DFT results

GaB4P4Sb (I-4) was studied in GGA-PBEsol, where its electron effective mass equals 0.31 m_e. Within r²SCAN, YGaF6 (Fm-3m) is found to have an electron effective mass of 0.61 m_e.